Computed values

CsAgO2 [Pmmm] by HSE06 → density 5.682 g/cm³, mean distance to the nearest neighbour 2.303 Å, lattice constant a 3.141 Å, lattice constant b 4.117 Å, lattice constant c 6.165 Å, mean distance from the Cs site to its 10 nearest neighbours 3.154 Å
La3Au3Bi2SbH3 [R3] by HSE06 → density 9.928 g/cm³, mean distance to the nearest neighbour 2.221 Å, lattice constant a 8.000 Å, lattice constant c 14.04 Å, mean distance from the Bi site to its 3 nearest neighbours 2.850 Å
WSe₃ [Im-3, #204] by r2SCAN+rVV10+SOC → formation energy -0.20 eV per atom
AuRb₃CsICl₂ [Pm, #6] by HSE06 → calculated band gap 3.73 eV
Sc₂Ba₂P₂N [I4/mmm, #139] by PBEsol (remark: doubtful) → lattice constant c 19.61 Å
cubic perovskite SrFeO3 [Pm-3m], -3% biaxial strain in the (110) plane by SevenNet-0 (machine-learned potential) → energy relative to the unstrained cell 14.57 meV/atom, mean in-plane stress, positive in tension -6.990 GPa
Rb2HgGeSe4 [I-42m] by PET-OMAD-S (machine-learned potential) → bulk modulus 21 GPa
SnAgCuY₂ [Amm2, #38] by PET-OMAD-S (machine-learned potential) → shear modulus (Hill average) 35.96 GPa, Young's modulus (Hill average) 93.11 GPa, Poisson's ratio (Hill average) 0.295, longitudinal speed of sound in a polycrystal 4.140 km/s, transverse speed of sound in a polycrystal 2.233 km/s, elastic Debye temperature 266.7 K
ZnCuRuZr [Pmmm, #47] by r2SCAN → electron-phonon coupling constant λ 0.608, electrons' mean free path at 300 K 3.805 nm
ordered Ge₀.₁₂₅Si₀.₈₇₅ [Cm, #8] by LDA → volume 19.8 Å³ per atom
ordered Mg₀.₅Zn₀.₅PbBr₄ [C2/m, #12], uniaxial [010] strain of -4.5% by optB88-vdW → lowest optical phonon at the zone centre (negative if imaginary) 26.02 cm⁻¹
pseudocubic Si₃P₄ [P-43m, #215], (110) biaxial strain, ε = +1.5% by PBE0-1/3 → calculated band gap 2.11 eV